First-principles data

[DFT-r2SCAN] Ag3 Bi1 In2 O6 [C2/m], (010) slab, 10.2 Å film: EA = 3.34 eV
[DFT (LDA)] CsNa3O2 [C2/m], (100) surface, 20.1 Å film: calculated Eg (direct) = 1.351 eV
[DFT-HSE06] β-Ge3N4 [P63/m]: calculated bandgap energy = 3.64 eV
[DFT-PBEsol] B2 AuZn [Pm-3m]: near-Fermi-level density of states (DOS, window half-width ≈ 0.2 eV) = 0.238 states/eV per atom, ⟨vF⟩ = 14.82 10⁵ m/s
[DFT-PBE] C2 Si1 Ta1 [R3m], (11-20) slab, 8.0 Å film: near-Fermi-level density of states (DOS, window half-width ≈ 0.2 eV) = 0.242 states/eV per atom
[DFT-PBEsol] C2 Hf3 N2 Zr1 [Pm], Va(N)^0 (next to 4 Hf and 2 Zr), 32-atom cell: average outward relaxation of the first-neighbor shell around the defect = 0.061 Å, maximum host-atom displacement = 0.080 Å
[PBE+D3(BJ)] Cs1 K1 S1 [F-43m], (110) slab, 10.9 Å film: EA = 1.39 eV
[HSE06@PBE] MgZnO2 [Cm], (010) surface, 6.5 Å film: EA = 3.23 eV
[PBE0@PBE] Ba1 S3 Se1 [P21/m], (001) slab, 13.6 Å film: calculated Eg (direct) = 2.719 eV
[DFT (LDA)] Al1 Mn1 [P4/mmm]: net spin moment = 1.18 Bohr magnetons per atom
[DFT (LDA)] β-Ga2O3 [C2/m], (001) surface, 11.4 Å film (remark: doubtful: it includes the strain energy of another functional's geometry): surface formation energy = 1.43 J/m²
[DFT-PBE] Al1 Nb1 O6 Pb2 [Pmm2], N(O) (site 4 of 5), 8.33% N: total magnetization of the cell = 0.999 Bohr magnetons, maximum site-projected spin moment = 0.457 Bohr magnetons
[AM05] Bi1 In1 O3 [R32], Va(In)^0, 30-atom cell, from the pure elements (remark: doubtful: it includes the strain energy of another functional's geometry): formation energy E_f = 4.63 eV
[DFT-PBEsol] Mg2SnSiN4 [I-4], (100) surface, 9.4 Å film: EA = 5.07 eV
[PBE+D3(BJ)] Hf1 Se4 Ta1 [P2/m]: formation enthalpy = -1.04 eV atom⁻¹
[MACE-MPA-0 (machine-learned potential)] WGeSi [I4mm], neutral W-on-Ge antisite, 27-atom cell, from the pure elements: formation energy E_f = 1.46 eV